Computed values

With PET-OMat-S (machine-learned potential), we obtain for HfWV$_{2}$O$_{8}$ (hafnium tungsten vanadium oxide) (P2) a bulk modulus B$_{0}$ of 152 GPa.
With r2SCAN+D3(BJ), we obtain for InGaAs$_{2}$ (indium gallium arsenide) (P3m1) a bulk modulus B$_{0}$ of 64 GPa.
Calculations on rock-salt zirconium carbide (Fm$\bar{3}$m) with DFT (PBE) yield a bulk modulus B$_{0}$ of 222 GPa. Experimentally, it has a bulk modulus of 220 GPa (single crystal, 298 K).
With PET-OMAD-S (machine-learned potential), we obtain for Hf5CN4 (R-3m) a bulk modulus B$_{0}$ of 258 GPa.
Calculations on Li$_{2}$VBiO$_{6}$ (lithium vanadium bismuth oxide) (R3) with PET-OMAD-S+D3(BJ) (machine-learned potential) yield a bulk modulus B$_{0}$ of 80 GPa.
With MACE-MPA-0 (machine-learned potential), we obtain for TiPtSi2 (P4/mmm) (remark: doubtful: the cell is unstable against strain in DFT) a bulk modulus B$_{0}$ of 202 GPa.
Calculations on La$_{2}$Hg intermetallic (P6$_{3}$/mmc) with PET-OMAD-S (machine-learned potential) (remark: doubtful: it relaxed to a cell whose proportions differ from the given one's by over 8%) yield a bulk modulus B$_{0}$ of 45 GPa.
Calculations on KPdIn intermetallic (F$\bar{4}$3m) with SevenNet-0 (machine-learned potential) yield a bulk modulus B$_{0}$ of 31 GPa.